Crystal & Case & Functional & Remark & Electronic reaction energy [eV] & Reaction free energy with each gas at 1 bar (200 °C) [eV] & Reaction free energy with each gas at 1 bar (300 °C) [eV] & Reaction free energy with each gas at 1 bar (400 °C) [eV] \\
\hline
reaction Mo(acac)3(g) + 15/4 CH3OH(g) → Mo(s) + 39/4 CO(g) + 9 CH4(g) & acac: acetylacetonate & RPBE//rev-vdW-DF2 & this method missed its lab check, putting depositions too far uphill & 3.36 & -7.72 & -9.76 & -11.77 \\